DFT results

## wurtzite-type AlN(0001) capacitor with O-terminated RuO2(101) electrodes at zero bias, 8 cation planes thick, rutile RuO2 strained to fit the film, single domain, polarized from bottom to top, with one N moved from the film's outermost layer into the electrode at the bottom interface, one per 50 Å², neutral cell
RPBE on r2SCAN+rVV10 geometries results
remark: not checked against measurements; an electrode reconstructed; the vacancy moved or changed its form; the defect may be spread over several sites
energy change on moving that nitrogen atom into the electrode: -0.94 eV